Calculated properties

| crystal | symmetry | system | method | total spin magnetic moment of the cell [μ_B] | highest spin magnetic moment among all atomic sites [μ_B] |
|---|---|---|---|---|---|
| Al1 Cr1 Se3 | Cmc2_1 | neutral interstitial Cr, supercell of 30 atoms | r2SCAN+rVV10 | 24 | 3.842 |
| Cl5 Cs2 F1 Ir1 | I4mm | neutral vacancy on the Cl sublattice (site 2 of 2), supercell of 36 atoms | HSE06 hybrid DFT | 3 | 0.589 |
| monoclinic InVO4 | C2/m | Hg substituting for In (site 1 of 2), 1 in 4 | PBEsol+U | 0.999 | 0.149 |
| Mg3 Mo1 N4 | Pmn2_1 | Ag-on-Mg substitution (site 1 of 2), site fraction 1/12 | optB88-vdW | 1 | 0.220 |